- intermetallic BaPtCu [P$\bar{6}$m2, hexagonal]: DFT (LDA) mean density of states in a window of roughly ±0.2 eV centred on E$_F$ 0.393 states/eV per atom, mean magnitude of the group velocity on the Fermi surface 5.869 10⁵ m/s
- palladium nickel phosphide (PdNiP) [P$\bar{6}$2m, hexagonal], using the FeNiP cell parameters: LDA+SOC mean density of states in a window of roughly ±0.2 eV centred on E$_F$ 0.517 states/eV per atom
- 2H-vanadium(IV) telluride: r2SCAN+D3(BJ) mean density of states in a window of roughly ±0.2 eV centred on E$_F$ 0.155 states/eV per atom, spin polarization near E$_F$ 63.92 %, maximum spin magnetic moment on a single atom 1.263 μ_B
- intermetallic BaLa$_2$Ag [P4mm, tetragonal]: DFT (PBEsol) mean density of states in a window of roughly ±0.2 eV centred on E$_F$ 1.243 states/eV per atom, mean magnitude of the group velocity on the Fermi surface 2.749 10⁵ m/s, Voigt–Reuss–Hill shear modulus 14.31 GPa, E$_{VRH}$ 36.01 GPa, C11 44.33 GPa, C12 12.58 GPa
- intermetallic ZrZnGa [C2/m, monoclinic], using the ZrAuGa cell parameters: r2SCAN+D3(BJ)-ATM mean density of states in a window of roughly ±0.2 eV centred on E$_F$ 0.336 states/eV per atom
- Ni3CuAl4 [P4/mmm]: optPBE-vdW mean density of states in a window of roughly ±0.2 eV centred on E$_F$ 0.320 states/eV per atom
- intermetallic NbTi$_2$ [Fd$\bar{3}$m, cubic]: optB88-vdW mean density of states in a window of roughly ±0.2 eV centred on E$_F$ 1.873 states/eV per atom, spin polarization near E$_F$ 5.89 %, maximum spin magnetic moment on a single atom 0.658 μ_B
- InAlAsSb [Pmmn, orthorhombic]: WC mean density of states in a window of roughly ±0.2 eV centred on E$_F$ 0.357 states/eV per atom
- intermetallic NbMoPd [P4/nmm, tetragonal], biaxially strained by -2% in the (001) plane: DFT (r2SCAN) mean density of states in a window of roughly ±0.2 eV centred on E$_F$ 0.610 states/eV per atom, strain energy 13.04 meV per atom, average in-plane normal stress (+ tensile, − compressive) -6.298 GPa
- rubidium lithium zinc fluoride (RbLiZnF$_6$) [P312, trigonal], using the RbLiHgF$_6$ cell parameters: HSE03 mean density of states in a window of roughly ±0.2 eV centred on E$_F$ 1.101 states/eV per atom
- ordered Sn$_{0.2}$Ge$_{0.2}$Si$_{0.6}$ [R3m, rhombohedral]: DFT (PBEsol) mean density of states in a window of roughly ±0.2 eV centred on E$_F$ 0.083 states/eV per atom, Voigt–Reuss–Hill shear modulus 41.70 GPa, E$_{VRH}$ 104.7 GPa, C11 126.6 GPa, C12 48.18 GPa, C13 34.92 GPa
- BaNi2P4 [Immm]: AM05 mean density of states in a window of roughly ±0.2 eV centred on E$_F$ 0.329 states/eV per atom
- scandium hafnium nitride (ScHf$_2$N$_2$) [Immm, orthorhombic], using the ScTi$_2$N$_2$ cell parameters: optB86b-vdW mean density of states in a window of roughly ±0.2 eV centred on E$_F$ 0.518 states/eV per atom
- zirconium vanadium nitride (Zr$_3$VN$_2$) [Amm2, orthorhombic]: MS-PBEl mean density of states in a window of roughly ±0.2 eV centred on E$_F$ 0.538 states/eV per atom
- vanadium selenide (V$_2$Se) [P4/nmm, tetragonal], using the V$_2$Te cell parameters: DFT (LDA) mean density of states in a window of roughly ±0.2 eV centred on E$_F$ 0.855 states/eV per atom
- intermetallic NbAl [P2$_1$/m, monoclinic]: MS-B86bl mean density of states in a window of roughly ±0.2 eV centred on E$_F$ 0.543 states/eV per atom, mean magnitude of the group velocity on the Fermi surface 4.060 10⁵ m/s
- C15 NbCo$_2$ [Fd$\bar{3}$m, cubic], +2% [111] uniaxial strain: DFT (PBEsol) mean density of states in a window of roughly ±0.2 eV centred on E$_F$ 1.588 states/eV per atom, strain energy 5.541 meV per atom, stress along the uniaxial loading direction (positive for tension) 6.997 GPa
- copper tin antimonide (Cu$_2$SnSb) [R3m, rhombohedral], using the Au$_2$SnSb cell parameters: r2SCAN+SOC (remark: doubtful: a control may not isolate what it is meant to, or may not be quite as described) mean density of states in a window of roughly ±0.2 eV centred on E$_F$ 0.428 states/eV per atom, mean magnitude of the group velocity on the Fermi surface 6.847 10⁵ m/s
- ordered Sn$_{0.125}$Ge$_{0.125}$Si$_{0.75}$ [P3m1, trigonal]: GFN1-xTB (tight binding) mean density of states in a window of roughly ±0.2 eV centred on E$_F$ 0.094 states/eV per atom
- intermetallic Fe$_2$MnPd [Cmmm, orthorhombic]: hybrid DFT (HSE06) (remark: not the ground state) mean density of states in a window of roughly ±0.2 eV centred on E$_F$ 0.357 states/eV per atom, spin polarization near E$_F$ -39.97 %, maximum spin magnetic moment on a single atom 4.136 μ_B
- In$_2$Al$_2$N$_3$As [Pm, monoclinic]: SOGGA mean density of states in a window of roughly ±0.2 eV centred on E$_F$ 0.123 states/eV per atom
- MoIr2 [Cmcm]: DFT (r2SCAN) mean density of states in a window of roughly ±0.2 eV centred on E$_F$ 0.633 states/eV per atom
- intermetallic ZrIn$_3$ [I4/mmm, tetragonal], biaxially strained by -1.2% in the (001) plane: DFT (LDA) mean density of states in a window of roughly ±0.2 eV centred on E$_F$ 0.316 states/eV per atom, mean magnitude of the group velocity on the Fermi surface 6.857 10⁵ m/s, strain energy 4.776 meV per atom, average in-plane normal stress (+ tensile, − compressive) -2.823 GPa
- calcium nickel ruthenium silicide (CaNiRuSi$_2$) [I$\bar{4}$m2, tetragonal]: DFT (PBEsol) mean density of states in a window of roughly ±0.2 eV centred on E$_F$ 0.373 states/eV per atom, Voigt–Reuss–Hill shear modulus 79.55 GPa, E$_{VRH}$ 197.6 GPa, C11 227.5 GPa, C12 97.13 GPa, C13 77.28 GPa
- barium iron cobalt phosphide (BaFeCoP$_2$) [I$\bar{4}$m2, tetragonal]: PBEsol+U+SOC mean density of states in a window of roughly ±0.2 eV centred on E$_F$ 0.450 states/eV per atom
- RhRuAl2 [Fm-3m], on the lattice of RhCoAl2: BEEF-vdW mean density of states in a window of roughly ±0.2 eV centred on E$_F$ 0.263 states/eV per atom, mean magnitude of the group velocity on the Fermi surface 8.579 10⁵ m/s
- ordered Ti$_{0.5}$Zr$_{0.5}$B$_2$ [P6/mmm, hexagonal]: DFT (r2SCAN) mean density of states in a window of roughly ±0.2 eV centred on E$_F$ 0.131 states/eV per atom, Voigt–Reuss–Hill shear modulus 250.4 GPa, E$_{VRH}$ 563.0 GPa, C11 619.7 GPa, C12 55.76 GPa, C13 113.7 GPa
- MoS$_2$ (moly disulfide) [R$\bar{3}$m, rhombohedral], using the HfS$_2$ cell parameters: DFT (LDA) mean density of states in a window of roughly ±0.2 eV centred on E$_F$ 0.932 states/eV per atom, mean magnitude of the group velocity on the Fermi surface 1.886 10⁵ m/s, maximum spin magnetic moment on a single atom 0.000 μ_B
- lanthanum gallium silicide (LaGaSi) [Pmmm, orthorhombic]: HSE12+SOC mean density of states in a window of roughly ±0.2 eV centred on E$_F$ 0.177 states/eV per atom
- hafnium ruthenium zinc germanide (HfRu$_4$Zn$_2$Ge) [P4/mmm, tetragonal]: optB88-vdW mean density of states in a window of roughly ±0.2 eV centred on E$_F$ 0.975 states/eV per atom
- intermetallic SrCa$_2$LaNi [P4/mmm, tetragonal]: DFT (PBEsol) mean density of states in a window of roughly ±0.2 eV centred on E$_F$ 0.787 states/eV per atom, Voigt–Reuss–Hill shear modulus 17.35 GPa, E$_{VRH}$ 43.41 GPa, C11 50.67 GPa, C12 11.49 GPa, C13 18.86 GPa
- intermetallic WRu$_5$Al$_4$ [P4/mmm, tetragonal]: OFR2 mean density of states in a window of roughly ±0.2 eV centred on E$_F$ 0.738 states/eV per atom